Simulation summary

Calculations on the transition state of the gas-phase protolysis Hf(N(CH3)2)4 + (CH3)3CNH2 → Hf((CH3)3CNH)(N(CH3)2)3 + HN(CH3)2 (via the spin-singlet route) with ωB97X-D3(BJ) yield a forming H–N bond length of 1.29 Å and a MBO of the forming H–N bond of 0.42.
With ωB97X-D3(BJ), we obtain for the product complex of the gas-phase protolysis Hf(N(CH3)2)4 + CH3CH(CH3)OH → Hf(CH3CH(CH3)O)(N(CH3)2)3 + HN(CH3)2 (calculated as a singlet) a separation of the hydrogen and nitrogen atoms between which the reaction forms a bond of 1.02 Å and a hydrogen-nitrogen bond order from Mayer analysis for the bond that the reaction forms of 0.95.
With ωB97X-D3(BJ), we obtain for the product complex of the gas-phase reaction Mo(N(CH<sub>3</sub>)<sub>2</sub>)4 + SiH<sub>2</sub>Cl<sub>2</sub> → Mo(N(CH<sub>3</sub>)<sub>2</sub>)3(SiHCl<sub>2</sub>) + HN(CH<sub>3</sub>)<sub>2</sub> (silylation) (calculated as a singlet) a separation of the hydrogen and nitrogen atoms between which the reaction forms a bond of 1.01 Å and a hydrogen-nitrogen bond order from Mayer analysis for the bond that the reaction forms of 0.93.
With ωB97X-D3(BJ), we obtain for the product complex of the gas-phase reaction Sn(N(CH<sub>3</sub>)<sub>2</sub>)4 + SiH<sub>4</sub> → Sn(N(CH<sub>3</sub>)<sub>2</sub>)3(SiH<sub>3</sub>) + HN(CH<sub>3</sub>)<sub>2</sub> (silylation) (calculated as a singlet) a separation of the hydrogen and nitrogen atoms between which the reaction forms a bond of 1.02 Å and a hydrogen-nitrogen bond order from Mayer analysis for the bond that the reaction forms of 0.94.